Computed values

PBEsol predicts that diffusion of the interstitial H along the Σ13 (510)[001] symmetric tilt grain boundary in rock-salt TiN (remark: not checked against measurements; a path might leave an antisite behind) has a [1-50] migration barrier of 2.94 eV, a migration barrier along the easiest direction, referenced to bulk of 0.60 eV and a migration barrier in the easiest direction minus the bulk's, plus the segregation energy of -2.16 eV.

r2SCAN gives interstitial Na (Na_i) diffusion in TaSi2 (space group P6_222) (remark: not checked against measurements) a migration barrier Em (∥ [001]) of 0.78 eV, a 3D migration barrier of 1.55 eV and a transition-state solution energy of Na, highest saddle, vs. elemental bulk Na of 7.53 eV.

r2SCAN gives Zn migration by the vacancy mechanism in NiAl (space group Pm-3m) (on Al's site, paired with a vacancy of Al) (remark: not checked against measurements; an upper bound; activation energies built on it missed their lab check) a 3D migration barrier of 2.15 eV and a highest transition-state energy among the impurity hops, referenced to the ground-state impurity–vacancy complex of 1.91 eV.